Calculated properties

single Mo adatom on monolayer MoS2 under 3% of biaxial tension by transition-state theory on r2SCAN+rVV10 (remark: this method missed its lab check on barriers; assumes that the spin changes freely along the path) -> jump rate per path along the easiest diffusion direction at 25 °C 3.7e-14 s⁻¹, jump rate per path along the easiest diffusion direction at 100 °C 1.1e-08 s⁻¹, jump rate per path along the easiest diffusion direction at 250 °C 0.018 s⁻¹, jump rate per path along the easiest diffusion direction at 400 °C 52 s⁻¹
second intermediate in the aqueous cleavage of the Si-O bond of SiF3-OSiH3 (a cluster model of SiO2) by HF with HCl, 3 further explicit waters, etchant at 1 mol/L, its parts already together, associative path; at this point: adduct by ωB97M-V/SMD//B3LYP-D4 -> WBI of the Si–O bond to the leaving group 0.45, IAO atomic charge at the Si centre 2.09 e, IAO-derived partial atomic charge on the O being displaced -0.85 e
a-Si3N4 with 4.3 NH2/nm² and 4.3 NH/nm², reaction BuNH2 → C4H10N* + H* (by N-H scission, opening one of the surface's Si-N bonds; BuNH2 = butylamine), 1.16 nm² surface unit cell, gas-phase pressure of 10 Pa by transition-state theory on HSE06-D3(BJ)//r2SCAN+rVV10 (remark: r2SCAN+rVV10 missed its lab check on sticking probabilities; its edge-sharing tetrahedra may be unusually reactive; one patch of a glass that a learned potential made; the slab has a lower form; with estimated vibrations) -> log10 of the forward rate constant from the adsorbed state (s⁻¹) at 250 °C -2.1
process e⁻ + H3PO3 → HOPHO⁻ + OH (DEA, gas phase), parent molecule: phosphonic acid by r2SCAN-D4//ωB97X-D3(BJ) (remark: not checked against measurements) -> thermochemical reaction threshold ΔE(0 K) 3.12 eV